When LiNbO3-type MgSiO₃ (under uniaxial strain of +3% in the [0001] direction) is calculated with GW (G₀W₀@PBE), the calculated bandgap is 7.23 eV. Measurements on unstrained MgSiO3 (enstatite, Pbca) find a band gap of 8.8 eV (300 K, normal-incidence specular reflectance). When tetragonal B₂SbAs in P4̄m2 is calculated with GW (G₀W₀@PBE), the calculated bandgap is 1.26 eV.